First-principles data

Calculations on CoAu3In4 (space group P-3m1) with r2SCAN yield an average DOS within approximately ±0.2 eV of the Fermi level of 0.500 states/eV per atom.
Calculations on CoPt2Sc (space group P4/mmm, no. 123) with vdW-DF2 yield an average DOS within approximately ±0.2 eV of the Fermi level of 0.905 states/eV per atom, a Fermi velocity averaged over the Fermi surface of 2.645 10⁵ m/s, a spin polarization near the Fermi level of -70.83 % and a largest on-site spin moment of 1.532 μB.
Calculations on B8 baria with HSE06 (remark: doubtful: two programs disagree under PBEsol) yield an extinction coefficient κ (λ = 193 nm) of 0.834.
Calculations on NbSBr2 (space group C2, no. 5) with rev-vdW-DF2 yield a CBM effective mass of 1.66 m0.
Calculations on Cd4ZnSe5 (space group I-4) (-2.4% biaxial strain in the (001) plane) with r2SCAN yield a calculated bandgap of 1.11 eV.
Calculations on CoRu3Hf4 (space group Pmmm, no. 47) with r2SCAN yield an average DOS within approximately ±0.2 eV of the Fermi level of 0.362 states/eV per atom, a spin polarization near the Fermi level of 44.53 % and a largest on-site spin moment of 1.547 μB.
With PBEsol+DMFT, we obtain for FeCr2Te4 (space group C2/m) a largest paramagnetic-state d-shell local moment at long times of 3.228 μB and a largest instantaneous d-shell moment m_inst of 3.485 μB.
With HSE06, we obtain for MoRh3Al2 (space group P4/mmm) (+1.5% uniaxial strain along [001]) a volume per atom of 13.5 Å3/atom.
Calculations on SnBePAs (space group I2_12_12_1, no. 24) with PET-OMat-S (machine-learned potential) yield a Hill shear modulus of 43.78 GPa, a polycrystalline Young's modulus (Hill) of 107.4 GPa, a ν_VRH of 0.227, a longitudinal sound speed in the polycrystalline material of 5.228 km/s, a vt (polycrystal) of 3.108 km/s and a θD from the mean sound velocity of 369.1 K.
Calculations on GeHfO3 (space group Pm-3m, no. 221) (at a pressure of 12 GPa) with PET-OMAD-S (machine-learned potential) yield a volume per atom of 12.6 Å3/atom.
With r2SCAN, we obtain for Sr3C (space group Cmme) a lattice parameter a of 6.845 Å, a unit-cell edge length b of 21.81 Å, a cell parameter along the c axis of 3.966 Å, a mass per unit volume of 3.083 g cm⁻³, a mean nearest-neighbour distance of 2.932 Å and a shortest bond length from Sr to its first coordination sphere of 2.604 Å.
With PBEsol, we obtain for ZrHfSi4C6 (space group Cm, no. 8) a volume per atom of 12.0 Å3/atom.
Calculations on WPbBa2O6 (space group C2/m, no. 12) with PBEsol (remark: doubtful) yield an orientationally averaged effective hole mass (harmonic average) of 0.435 m0.
Calculations on NbWZrC3 (space group P3m1, no. 156) with HSE06 yield an average DOS within approximately ±0.2 eV of the Fermi level of 0.263 states/eV per atom.
With r2SCAN, we obtain for MgCo6GaC2 (space group Fm-3m) (no spin) a calculated bandgap of 0.00 eV.
With RPA@r²SCAN, we obtain for Ru2NiGe2 (space group I4mm) a heat of formation of -0.10 eV/atom.